Computed values

BaIn6Ga2 [P4/mmm, #123]
functional: r2SCAN meta-GGA
average Bader volume per Ba atom: 28.2 Å^3
average Bader volume per In atom: 26.6 Å^3
average Bader volume per Ga atom: 24.6 Å^3

Ba4Am3O10 [I4/mmm, #139]
functional: r2SCAN meta-GGA
spontaneous magnetization: 0.59 T
electron spin polarisation at εF: 100 %

RaTi(BO3)2 [R-3m, #166]
functional: r2SCAN meta-GGA
average net Bader charge per Ra atom: 1.72 e
average net Bader charge per Ti atom: 2.44 e
average net Bader charge per B atom: 2.41 e
average net Bader charge per O atom: -1.50 e

Ba2CaB6O12 [R-3c, #167]
functional: r2SCAN meta-GGA
compression modulus: 56 GPa